First-principles data

With r2SCAN+rVV10, we obtain for the band of the C-C stretch of CH3 bonded to C (one mode per cell) at the reacting site after the step Hf-O-H* + ZnEt2 → Hf-O-ZnEt* + C2H6 (earlier: HfCl4 binds at O-H and loses Cl as HCl, then H2O replaces the grafted group's Cl with OH, releasing HCl (three times)) on α-cristobalite SiO2(101) with 4.9 single silanols per nm² (1.6 nm² cell) (remark: the product may have lower forms) a mean internuclear distance r of the bonds taking part in the stretch of 1.532 Å, a k∥ (Cartesian, interatomic, along the bond) of 17.9 eV/Å² and a relative contribution of the named vibration to the band of 68 %.